crystal & symmetry & functional & result & measured \\
\hline
hexagonal Bi2Ge3O9 & P63/m, no. 176 & DFT-r2SCAN & mass density 6.16 g/cm³; decomposition energy ΔEd (compound minus competing phases) 21 meV atom⁻¹; cohesive energy Ec 4.63 eV atom⁻¹ & - \\
trigonal Bi3Pd & P-3m1, no. 164 & DFT-r2SCAN & mass density 10.68 g/cm³; decomposition energy ΔEd (compound minus competing phases) 35 meV atom⁻¹; cohesive energy Ec 2.86 eV atom⁻¹; density of states at the Fermi energy 0.30 per eV per atom & - \\
Pt8Sb & I4/mmm & DFT-r2SCAN & mass density 19.66 g/cm³; cohesive energy Ec 5.42 eV atom⁻¹; density of states at the Fermi energy 1.028 per eV per atom & - \\
cubic VNb3 & Fm-3m, no. 225 & r²SCAN+rVV10 & mass density 8.03 g/cm³; decomposition energy ΔEd (compound minus competing phases) 60 meV atom⁻¹; cohesive energy Ec 6.28 eV atom⁻¹; density of states at the Fermi energy 0.92 per eV per atom & - \\
tetragonal RhRu7Ge12 & P-4, no. 81 & DFT-r2SCAN & mass density 9.11 g/cm³; decomposition energy ΔEd (compound minus competing phases) 36 meV atom⁻¹; cohesive energy Ec 5.11 eV atom⁻¹; density of states at the Fermi energy 0.37 per eV per atom & - \\
triclinic Nb2Se3S3 & P-1, no. 2 & DFT-r2SCAN & mass density 5.00 g/cm³; decomposition energy ΔEd (compound minus competing phases) 56 meV atom⁻¹; cohesive energy Ec 4.50 eV atom⁻¹ & - \\
titanium nitride & - & DFT-r2SCAN & mass density 5.42 g/cm³; cohesive energy Ec 6.68 eV atom⁻¹; density of states at the Fermi energy 0.407 per eV per atom & density 5.4 g/cm³ (cubic (fcc)), cohesive energy 6.63 eV per atom (cubic, atomization energy from thermochemical data at 298 K) \\
hexagonal In2Ti7B12 & P-6m2, no. 187 & DFT-PBEsol & mass density 5.45 g/cm³; decomposition energy ΔEd (compound minus competing phases) 22 meV atom⁻¹; density of states at the Fermi energy 0.28 per eV per atom & - \\
tetragonal Ti2GaGeTe2 & P-4m2, no. 115 & DFT-r2SCAN & mass density 6.34 g/cm³; cohesive energy Ec 4.03 eV atom⁻¹; density of states at the Fermi energy 0.267 per eV per atom & - \\
monoclinic TaO5As & C2/c, no. 15 & DFT-r2SCAN & mass density 5.86 g/cm³; decomposition energy ΔEd (compound minus competing phases) 13 meV atom⁻¹; cohesive energy Ec 5.75 eV atom⁻¹ & - \\
orthorhombic Sc7BaSb4S4 & Pmmm, no. 47 & DFT-PBEsol & mass density 5.00 g/cm³; decomposition energy ΔEd (compound minus competing phases) 91 meV atom⁻¹; density of states at the Fermi energy 0.37 per eV per atom & - \\
hexagonal Au3Na2Si4O8 & P6/mmm, no. 191 & DFT-r2SCAN & mass density 4.95 g/cm³; decomposition energy ΔEd (compound minus competing phases) 107 meV atom⁻¹; cohesive energy Ec 5.32 eV atom⁻¹; density of states at the Fermi energy 0.11 per eV per atom & - \\
chalcopyrite SnBeAs2 & I-42d, no. 122 & DFT-r2SCAN & mass density 5.18 g/cm³; decomposition energy ΔEd (compound minus competing phases) -73 meV atom⁻¹; cohesive energy Ec 3.45 eV atom⁻¹ & - \\
monoclinic GaSrLiO3 & Cc, no. 9 & DFT-r2SCAN & mass density 4.36 g/cm³; decomposition energy ΔEd (compound minus competing phases) 30 meV atom⁻¹; cohesive energy Ec 4.90 eV atom⁻¹ & - \\
triclinic SnCd8Ag15Ge8BSe31 & P1, no. 1 & HSEsol & mass density 5.78 g/cm³ & - \\
cubic Ga4Fe & Im-3m, no. 229 & DFT-r2SCAN & mass density 6.53 g/cm³; decomposition energy ΔEd (compound minus competing phases) 5 meV atom⁻¹; cohesive energy Ec 3.28 eV atom⁻¹; density of states at the Fermi energy 0.29 per eV per atom & - \\
1T-niobium disulfide & P-3m1, no. 164 & r²SCAN+D4 & mass density 4.42 g/cm³; decomposition energy ΔEd (compound minus competing phases) 44 meV atom⁻¹; density of states at the Fermi energy 0.65 per eV per atom & NbS2 (phase not stated): density 4.4 g/cm³ \\
orthorhombic Ti6SiN4 & Cmcm, no. 63 & DFT-r2SCAN & mass density 5.05 g/cm³; decomposition energy ΔEd (compound minus competing phases) 35 meV atom⁻¹; cohesive energy Ec 6.33 eV atom⁻¹; density of states at the Fermi energy 0.54 per eV per atom & - \\
tetragonal ZnCuNaSiS4 & I-4, no. 82 & DFT-r2SCAN & mass density 3.23 g/cm³; decomposition energy ΔEd (compound minus competing phases) 27 meV atom⁻¹; cohesive energy Ec 3.75 eV atom⁻¹ & - \\
Ni2TaSi & P63/mmc & DFT-PBEsol & mass density 10.75 g/cm³; decomposition energy ΔEd (compound minus competing phases) 84 meV atom⁻¹; density of states at the Fermi energy 0.69 per eV per atom & - \\
CaSi2O5 & P-1 & DFT-r2SCAN & mass density 3.55 g/cm³; decomposition energy ΔEd (compound minus competing phases) 62 meV atom⁻¹; cohesive energy Ec 6.32 eV atom⁻¹ & - \\
monoclinic Sr3CuO6 & P21/c, no. 14 & r²SCAN+U+rVV10 & mass density 4.97 g/cm³; decomposition energy ΔEd (compound minus competing phases) 44 meV atom⁻¹ & - \\
Al2Te2O9 & R-3c & DFT-r2SCAN & mass density 5.90 g/cm³; decomposition energy ΔEd (compound minus competing phases) 76 meV atom⁻¹; cohesive energy Ec 4.73 eV atom⁻¹ & - \\
cubic CoRb2Te3O12 & P4332, no. 212 & r²SCAN+U & mass density 5.37 g/cm³; decomposition energy ΔEd (compound minus competing phases) -26 meV atom⁻¹ & - \\
cubic Zn4Zr & Fm-3m, no. 225 & revTPSS & mass density 7.73 g/cm³; density of states at the Fermi energy 0.27 per eV per atom & - \\
orthorhombic Cu2AsSe3 & Fdd2, no. 43 & DFT-r2SCAN & mass density 5.46 g/cm³; decomposition energy ΔEd (compound minus competing phases) 60 meV atom⁻¹; cohesive energy Ec 3.17 eV atom⁻¹; density of states at the Fermi energy 0.62 per eV per atom & - \\
RbKSi4O9 & P-1 & DFT-r2SCAN & mass density 2.37 g/cm³; decomposition energy ΔEd (compound minus competing phases) 22 meV atom⁻¹; cohesive energy Ec 5.87 eV atom⁻¹ & - \\
trigonal Be11YbSe12 & P31m, no. 157 & DFT-HSE06 & mass density 4.46 g/cm³; decomposition energy ΔEd (compound minus competing phases) 85 meV atom⁻¹ & - \\
triclinic CoNi3O6 & P-1, no. 2 & DFT-r2SCAN & mass density 6.22 g/cm³; cohesive energy Ec 4.71 eV atom⁻¹; density of states at the Fermi energy 0.32 per eV per atom & - \\
rhombohedral KMn2P3O12 & R-3c, no. 167 & r²SCAN+U & mass density 3.29 g/cm³; decomposition energy ΔEd (compound minus competing phases) 8 meV atom⁻¹ & - \\
orpiment (arsenic trisulfide) & P21/c, no. 14 & r²SCAN+rVV10 & mass density 3.46 g/cm³; decomposition energy ΔEd (compound minus competing phases) -27 meV atom⁻¹; cohesive energy Ec 3.24 eV atom⁻¹ & density 3.49 g/cm³ (auripigment (orpiment)); As2S3 (phase not stated): cohesive energy 3.32 eV per atom (heats of formation) \\
orthorhombic GaTi4Hf2CsSi9Te2 & Pmm2, no. 25 & r²SCAN+rVV10 & mass density 6.16 g/cm³; decomposition energy ΔEd (compound minus competing phases) 75 meV atom⁻¹; cohesive energy Ec 5.14 eV atom⁻¹; density of states at the Fermi energy 0.21 per eV per atom & - \\